Calculated properties

PBE+SOC predicts that ordered In0.4Al0.6As (space group R3m, rhombohedral) ((0001) in-plane biaxial strain of +3%) has a computed band-gap energy of 0.54 eV.

rSCAN gives Ta3Te4 (space group P63/m, hexagonal) a DOS near E_F (about ±0.4 eV) of 0.347 states/eV per atom.

PBEsol predicts that ordered Mo0.5W0.5Se3 (space group P4mm, tetragonal) (remark: doubtful: it includes the strain energy of another functional's geometry) has an enthalpy of formation of 0.21 eV atom⁻¹.

PBE predicts that H2K2OS (space group Pm, monoclinic) has a computed direct gap E_g,dir of 3.266 eV.

LDA predicts that titanium(III) nitride (TiN) (+1% [001] uniaxial strain, lateral dimensions fixed) has a lowest ω_opt(Γ) (< 0 if imaginary) of 520.1 1/cm.

MACE-MPA-0 (machine-learned potential) gives MoNb (space group R-3m, rhombohedral) a volume per atom of 17.2 Å^3/atom.

r²SCAN predicts that CdO6Si2Sn (space group C2/c, monoclinic) (ε_biax = +2.4% in the (001) plane, all other strains zero) has an electron band mass of 1.64 m0.

PBE gives In3GaN4 (space group P3m1) (+1% biaxial strain in the (0001) plane) a volume per atom of 15.2 Å^3/atom.

PBEsol gives Ag5AsS4 (space group Cmc21, orthorhombic) an electron band mass of 0.22 m0.

RPBE gives BiNiO6V (space group Cc, monoclinic) a total magnetic moment per atom of 0.22 μB/atom.

PBEsol0 gives MoSeTe (space group P63mc, hexagonal) a computed band-gap energy of 1.65 eV.

PBE predicts that O6Pb2SbTa (space group Amm2, orthorhombic) has a computed band-gap energy of 0.55 eV.

PBE gives KLaO6V2 (space group P4/mmm, tetragonal) a total magnetic moment per atom of 0.18 μB/atom.

PET-OMat-S (machine-learned potential) predicts that Ge2Sb2S5 (space group Cm) has an enthalpy of formation of -0.21 eV atom⁻¹.

PBE+U gives Co2FeO6Rb5 (space group I-42d, tetragonal) a maximum spin magnetic moment on a single atom of 4.090 Bohr magnetons.

PBEsol predicts that Li2SbNbO6 (space group R-3) (+2% uniaxial strain along [11-20]) has a volume per atom of 10.6 Å^3/atom.

GFN1-xTB (tight binding) predicts that ordered Ge0.625Si0.375 (space group P3m1, trigonal) (under 2 GPa pressure) has a volume per atom of 22.9 Å^3/atom.

vdW-DF-cx gives CdNa2SnTe4 (space group I-42m, tetragonal) a computed direct gap E_g,dir of 0.400 eV.

PBE predicts that MgZnTe2 (space group P3m1) has a volume per atom of 31.9 Å^3/atom.

PBEsol gives cubic strontium dichloride a ρ of 3.184 g/cc, a mean nearest-neighbour (NN) spacing of 2.994 Å, a unit-cell parameter a of 6.915 Å and a mean bond length between the Sr site and its 8 nearest neighbours of 2.994 Å. In the lab, SrCl2 (Fm-3m) shows a density of 3.1 g/cm³ and a = 6.98 Å (C1 (fluorite or antifluorite type)).

r²SCAN predicts that CuTi3 (space group Pm-3n, cubic) (remark: doubtful: the average over energy may be far from the value at the Fermi level itself, and can even change the other way) has a DOS near E_F (about ±0.2 eV) of 1.147 states/eV per atom.

PET-OMat-S (machine-learned potential) predicts that La2NiPdSi4 (space group Amm2, orthorhombic) has an enthalpy of formation of -0.69 eV atom⁻¹.

RPBE predicts that C15 Laves phase BaPd2 (space group Fd-3m, cubic) (remark: doubtful) has a DOS near E_F (about ±0.2 eV) of 0.256 states/eV per atom.

r²SCAN predicts that rocksalt lead monoselenide has a unit-cell parameter a of 6.170 Å, a ρ of 8.092 g/cc, a mean nearest-neighbour (NN) spacing of 3.085 Å, a shortest Pb–neighbor distance in the first coordination shell of 3.085 Å and a longest Pb bond length in the first coordination shell of 3.085 Å. In the lab, it shows a = 6.147 Å (300 K) and a density of 8.15 g/cm³ (cubic).